{"compound": "amorphous HfO2 with 6.7×10¹⁴ OH/cm²", "system": "(cyclopentadienyl)tris(dimethylamido)hafnium adsorbed on a full inhibitor layer of 1,3-dimethylimidazol-2-ylidene (bound by IMe + H* → C5H9N2*; 0.8 per nm²), 10 Pa gas pressure, 1.19 nm² cell", "method": "transition-state theory on optB88-vdW//r2SCAN+rVV10", "remark": "not checked against measurements; it binds more strongly between the inhibitors; one patch of a glass that a learned potential made; with estimated vibrations", "log10(equilibrium coverage) of the molecularly adsorbed species at 250 °C, as a fraction of sites and with reactions neglected": -7.4}
{"compound": "gaseous Ir(MeCp)(CO)", "system": "name: carbonyl(methylcyclopentadienyl)iridium", "method": "r2SCAN-D4//ωB97X-D3(BJ)", "remark": "not checked against measurements; a ground state's spin is unsure", "vertical ionization energy [eV]": 7.08, "adiabatic ionization potential [eV]": 6.87, "vertical electron affinity [eV]": 1.19, "EA (adiabatic) [eV]": 1.55}
{"compound": "bixbyite In2O3(111) with a bridging hydroxyl coverage of 3.4 OH/nm²", "system": "reaction O-H* + O-GaMe2* → (O)2GaMe* + CH4 (later ligand exchange; following O-H* + GaMe3 → O-GaMe2* + CH4; the grafted Ga is bonded to one O and one OH of the surface), periodic surface cell, 1.78 nm²", "method": "rev-vdW-DF2//r2SCAN+rVV10", "remark": "r2SCAN+rVV10 missed its lab check on barriers; a lower path may exist; may be largely strain", "activation energy [eV]": 1.38, "reverse reaction barrier relative to the adsorbed product state [eV]": 0.65}
{"compound": "(Gd, Ta) co-doped monoclinic Hf0.5Zr0.5O2 (P21/c) with 6.25% Gd and 6.25% Ta on the cation sites", "system": "stress-free, Hf14Zr14Gd2Ta2O64 SQS supercell, one configuration", "method": "HSE06 hybrid DFT", "remark": "not checked against measurements; 4f levels left out", "calculated bandgap (counting any defect levels) [eV]": 5.17}
{"compound": "(0001) surface of β-Si3N4 with 6.0 OH and 6.0 NH groups per square nanometre", "system": "reaction O-H* + MoCl5 → O-MoCl4* + HCl, simulation cell cross-section 1.50 nm²", "method": "optB88-vdW//r2SCAN+rVV10", "remark": "not checked against measurements; the slab has a lower form", "reaction energy including product desorption, relative to the separated reactants [eV]": -0.49}
{"compound": "amorphous InGaZnO4 of low density (4.75 g/cm³)", "system": "Zn atom (bonded to 4 O at 1.82 to 2.04 Å), defect-free, quenched sample 5", "method": "r2SCAN meta-GGA", "remark": "such values missed their lab check; a learned potential made the glass", "C_Q(⁶⁷Zn) [MHz]": -29.3, "quadrupolar asymmetry": 0.18}
{"compound": "TiSi", "space_group": "No. 62", "system": "O(i), minimum-energy position, for H2O decomposing to dissolved O and free H2", "method": "RPBE on rescaled r2SCAN geometries", "remark": "not checked against measurements", "heat of solution without zero-point correction [eV]": 1.53, "energy of solution corrected for zero-point vibrations using r2SCAN frequencies [eV]": 1.34}
{"compound": "gas-phase ion-pair formation e⁻ + ZrF3(NMe2) → ZrF2(NMe2)⁺ + F⁻ + e⁻", "method": "PBE0-D3(BJ)//ωB97X-D3(BJ)", "remark": "not checked against measurements", "reaction threshold energy from thermochemistry at 0 K [eV]": 9.95}
{"compound": "thermal atomic layer deposition of rhodium on Rh(111) from dicarbonyl(ethylcyclopentadienyl)rhodium with N2H4 as the co-reactant", "system": "doses: 10 Pa for 2 s then 100 Pa for 10 s, with 5 s purges", "method": "a mean-field microkinetic model on RPBE//rev-vdW-DF2 (worse than guessing on published processes)", "remark": "this model missed its lab check; the model has no sink for the precursor's carbon, so any that stays limits growth; unlimited, CVD-like growth from an endless supply of gas, with solid C favoured; may be a numerical spike", "net per-cycle Rh growth at 100 °C [atoms/nm²]": 3.7}
{"compound": "amorphous mixed oxide of indium, gallium and zinc in the atomic proportions 1:2:1", "system": "Ga atom (with a share of the trapped electrons; neighbours O at 1.88, 1.91, 1.98 and 2.15 Å; nearest metal In at 2.79 Å; 3.64 Å from the defect) at interstitial H (charge -1; as a hydroxyl; nearest metals Zn at 2.5 Å, Zn at 2.5 Å, Zn at 2.5 Å, Ga at 3.2 Å and Ga at 3.2 Å)", "method": "HSE06 ΔSCF on r2SCAN geometries", "remark": "not checked against measurements; a learned potential made the glass; metals trap two of the electrons, and in HSE06 such forms are almost never as stable as charge +1; includes a lasting rearrangement of the glass; without the cell's charged background, about 0.2 eV higher per unit of positive charge", "Ga 2p XPS binding energy shift vs. the mean over Ga atoms in the defect-free film [eV]": -0.39}
{"compound": "amorphous In-Ga-Zn oxide (In:Ga:Zn = 2:1:1)", "system": "In atom (bonded to 5 O at 2.01 to 2.27 Å), defect-free, quenched sample 5", "method": "r2SCAN with semicore states", "remark": "such values missed their lab check, which had only other elements; a learned potential made the glass", "¹¹⁵In C_Q [MHz]": -325}
{"compound": "the aqueous conversion of [Pb(C6H4O2)(H2O)2] (seesaw, singlet, ligand bound by 2 phenolic O) to [Pb(C6H4O2)(H2O)3] (square pyramidal, singlet, ligand bound by 2 phenolic O)", "system": "balanced by liquid water; ligand, in any protonation state: catecholate", "method": "ωB97M-V/SMD//B3LYP-D4 with 12 explicit outer waters and a learned potential's vibrations", "remark": "not checked against measurements; unsure by about 10 kJ/mol", "standard-state Gibbs free energy change (25 °C) [kJ/mol]": 8.0}
{"compound": "reaction Zr(N(CH3)2)3* → Zr(N(CH3)2)2* + N(CH3)2* on Si-terminated ZrSi2(021) (axes c < a < b)", "method": "optB88-vdW//rev-vdW-DF2", "remark": "the same calculation in rev-vdW-DF2 missed its lab check", "reaction barrier measured from the adsorbed reactant [eV]": 0.21}
{"compound": "gas-phase reaction AsH2(NEtMe) → AsH3 + MeN=CHMe", "method": "CCSD(T)//ωB97M-V", "remark": "not checked against measurements", "enthalpy of activation at 298 K (one step) [kJ/mol]": 250.0}
{"compound": "gaseous Si(NCO)(OMe)3", "method": "PBE0-D3(BJ)", "Si-N bond length (central atom to ligand) [Å]": 1.714, "Si-O bond length (central atom to ligand) [Å]": 1.615, "IAO charge on the central Si [e]": 1.80, "QTAIM atomic charge q(Si) at the central atom [e]": 3.27}
{"compound": "hydroxylated m-ZrO2(-111), bridging OH coverage 4.5 nm⁻²", "system": "inhibitor layer of acetylacetone (enol) (bound by Hacac + OH* → C5H7O2* + H2O), simulation cell cross-section 1.33 nm²", "method": "rev-vdW-DF2//r2SCAN+rVV10", "remark": "r2SCAN+rVV10 missed its lab check on layers' densities and losses", "mean reaction energy of the molecules added between 0 and 0.8 per nm² [eV]": -0.80, "mean reaction energy of the molecules added between 0.8 and 1.5 per nm² [eV]": -0.82, "mean reaction energy of the molecules added between 1.5 and 2.3 per nm² [eV]": -0.86, "mean reaction energy of the molecules added between 2.3 and 3 per nm² [eV]": -0.26, "mean reaction energy of the molecules added between 3 and 3.8 per nm² [eV]": 0.57}
{"compound": "dissociation of adsorbed CH3OH into CH2OH* and H* on Si-terminated C54 TiSi2(111)", "method": "rev-vdW-DF2", "remark": "this method missed its lab check", "reaction barrier measured from the adsorbed reactant [eV]": 1.38, "saddle-point energy with respect to the gaseous reactant [eV]": 0.90}
{"compound": "gas-phase negative ion formation via e⁻ + IrH2F → IrHF⁻ + H", "method": "PBE0-D3(BJ)//ωB97X-D3(BJ)", "remark": "not checked against measurements", "reaction threshold energy from thermochemistry at 0 K [eV]": 0.57}
{"compound": "LuAuAl", "space_group": "No. 189", "system": "geometry optimized at the r²SCAN level", "method": "GGA-PBEsol", "resistivity–mean free path product for transport along a, constant-λ approximation [×10⁻¹⁶ Ω m²]": 22.3, "product of bulk resistivity and electron mean free path for current along c, with constant mean free path [×10⁻¹⁶ Ω m²]": 10.8, "ρλ product (constant mean free path, from the direction-averaged conductivity) [×10⁻¹⁶ Ω m²]": 16.4}
{"compound": "amorphous mixed oxide of indium, gallium and zinc in the atomic proportions 4:2:3", "system": "O atom (bonded to 1 In, 2 Ga and 1 Zn; 2.51 Å from the defect) at an O vacancy holding two H (charge 0; as two H on metals; the missing O was bonded to 2 In and 2 Ga; nearest metals Ga at 1.7 Å, Ga at 2.2 Å, In at 2.4 Å, In at 2.4 Å and Zn at 3.6 Å)", "method": "HSE06 on r2SCAN geometries", "remark": "such values missed their lab check; a learned potential made the glass; the sign means little, as η is near 1", "¹⁷O C_Q [MHz]": 2.75}
{"compound": "SiH4(a) → SiH3(a) + H(a) on the Mo(110) surface with a preadsorbed bromine density of 3.6 atoms/nm²", "system": "cell cross-section 1.12 nm^2", "method": "r2SCAN+rVV10//rev-vdW-DF2", "remark": "the same calculation in rev-vdW-DF2 missed its lab check on clean surfaces' barriers; the clean surface's value is doubtful", "transition-state energy relative to that on the clean surface, both referenced to the gas phase [eV]": 0.31}
{"compound": "LiRuGa2", "space_group": "No. 225", "system": "geometry optimized at the r²SCAN level", "method": "HSE06 + Boltzmann transport with a constant mean free path", "remark": "the same calculation in r2SCAN missed its lab check; the mean Hall coefficient's sign depends on the scattering that is assumed", "ordinary Hall coefficient for ω_cτ ≪ 1 at 295 K (R_H < 0 for electrons) [×10⁻¹⁰ m³/C]": -0.446}
{"compound": "gas-phase conversion of Ta(CH3)3Cl2 to Ta(SiH3)(CH3)3Cl via silylation by Si2H6 with release of SiH3Cl", "method": "PW6B95-D3(BJ)//ωB97X-D3(BJ)", "remark": "not checked against measurements", "heat of reaction ΔH at 298 K [kJ/mol]": 91.0}
{"compound": "rock-salt SnAs", "space_group": "Fm-3m", "method": "RPBE", "remark": "not checked against measurements; the phonons aren't converged", "ρ₀λ product (constant mean free path approximation) [×10⁻¹⁶ Ω m²]": 9.84}
{"compound": "reaction Ru(C6H6)(chd)(g) + 24 N2O(g) → Ru(s) + 12 CO2(g) + 7 H2(g) + 24 N2(g)", "system": "chd: 1,3-cyclohexadiene", "method": "ωB97M(2) with measured sublimation enthalpies", "remark": "the same calculation in ωB97M-V missed its lab check", "heat of reaction at 298 K (ΔH) [eV]": -71.53}
{"compound": "(Y, V) co-doped monoclinic ZrO2 (P21/c) with 9.38% Y and 9.38% V on the cation sites", "system": "stress-free, Zr26Y3V3O64 SQS supercell, one configuration", "method": "DFT-LDA", "remark": "not checked against measurements", "mean optical dielectric constant": 5.60}
{"compound": "OH-covered amorphous SiO2 (4.1 nm⁻²)", "system": "etch step (*O)2SiF2 + HF(g) → (*O)SiF3 + *OH (HF breaking the Si-O back bond; once the site has reacted with 1 HF), initial bond lengths at one Si site: Si–F 1.57 and 1.57 Å, Si–O 1.61 and 1.61 Å, cell area 1.45 nm²", "method": "ωB97M-V//r2SCAN+rVV10 with a CCSD(T) cluster correction", "remark": "r2SCAN+rVV10 missed its lab check on barriers; one patch of a glass that a learned potential made; one site of one small amorphous model; the surface is metastable, as it has a lower form", "energy barrier from the adsorbed state [eV]": 1.63, "E_TS − E_separated reactants [eV]": 0.98, "E_b,rev [eV]": 1.49}
{"compound": "amorphous mixed oxide of indium, gallium and zinc in the atomic proportions 3:1:1", "system": "O atom (bonded to 3 In and 1 Zn; 3.31 Å from the defect) at an O vacancy (charge 0; the missing O was bonded to 3 In and 1 Ga; nearest metals In at 1.7 Å, Ga at 1.7 Å, In at 2.6 Å, In at 2.8 Å and In at 3.5 Å)", "method": "r2SCAN meta-GGA", "remark": "not checked against measurements; a learned potential made the glass; with the core hole its sign may differ", "O 1s binding energy shift without final-state effects, relative to the O average in the defect-free film [eV]": -0.24, "initial-state contribution to the O 1s binding energy shift, referenced to the same atom with no defect present [eV]": -0.21}
{"compound": "zincblende SiC", "system": "K(C), charge state +3, free-carrier scattering neglected, defect concentration 1 × 10²⁰ cm⁻³", "method": "PBEsol (partly with r2SCAN force constants) + T-matrix and Boltzmann transport", "remark": "the same calculation in r2SCAN missed its lab check on dopants that give free carriers; the defect's scattering is probably a little low; from a small supercell, whose images affect the defect strongly", "mean defect scattering rate of 2 THz phonons [ns⁻¹]": 1.6, "mean defect scattering rate of 3 THz phonons [ns⁻¹]": 630, "mean defect scattering rate of 4 THz phonons [ns⁻¹]": 25, "mean defect scattering rate of 6 THz phonons [ns⁻¹]": 47, "mean defect scattering rate of 8 THz phonons [ns⁻¹]": 150, "mean defect scattering rate of 12 THz phonons [ns⁻¹]": 140}
{"compound": "wurtzite Al0.67Sc0.33N doped with 12.5% B on the cation sites", "system": "0 GPa, one Al26Sc16B6N48 quasirandom supercell, spatially uniform +P to −P switching through P6_3/mmc", "method": "DFT-LDA", "remark": "the same calculation in r2SCAN+rVV10 missed its lab check; real films switch at far lower fields", "ideal coercive field from the steepest point of the switching energy profile, forward [MV/cm]": 24.1, "intrinsic E_c from the steepest slope of the path (backward) [MV/cm]": 24.8}
{"compound": "the gas-phase reaction AlH2F → AlH + HF", "method": "transition-state theory on CCSD(T)//PBE0-D3(BJ)", "remark": "not checked against measurements", "log10 k∞ (s⁻¹) at 200 °C": -23.7, "log10 k∞ (s⁻¹) at 300 °C": -17.2, "log10 k∞ (s⁻¹) at 400 °C": -12.5}
{"compound": "Yb-doped zinc-blende GaN (16.7% of cations replaced)", "system": "stress-free, Ga40Yb8N48 SQS supercell, one configuration", "method": "r2SCAN+rVV10", "Bader charge of Ga (average) [e]": 1.63, "Bader charge of Yb (average) [e]": 1.92, "Bader charge of N (average) [e]": -1.68}